First-principles data

With r2SCAN+U, we obtain for MnNi₂O₄ (Cmmm, #65) a K0 of 155 GPa.

With r2SCAN+rVV10, we obtain for K3Tc4O12 (P4/mmm) a K0 of 214 GPa.